{"compound": "InGa3AsPSb2", "space_group": "I212121", "method": "vdW-DF3-opt2", "remark": "doubtful: it includes the strain energy of another functional's geometry", "excess enthalpy over a mechanical mixture of P-4m2 InGa3P2Sb2 and P-4m2 InGa3As2Sb2 [meV per atom]": -0.042}